First-principles data

When GaSrGeH [P3m1, #156] is calculated with DFT-PBEsol, the stiffness matrix element C33 is 65.42 GPa, the stiffness matrix element C44 is 42.56 GPa, the ν (Hill average) is 0.179, the longitudinal acoustic velocity (polycrystalline average) is 4.600 km/s, the shear sound speed (polycrystalline) is 2.875 km/s and the elastic Debye temperature θ$_{D}$ is 356.4 K. When RuNb$_{2}$C [P6$_{3}$/mmc, #194] is calculated with MACE-MPA-0 (machine-learned potential), the softest optical mode frequency at q = 0 (negative if unstable) is 43.18 cm-1. When rutile magnesium difluoride (under 2 GPa) is calculated with DFT-PBEsol, the harmonic mean of the directional hole effective masses is 2.896 m₀. When lithium metaarsenate [R-3c, #167] is calculated with SevenNet-l3i5+D3(BJ) (machine-learned potential), the softest optical mode frequency at q = 0 (negative if unstable) is -95.72 cm-1.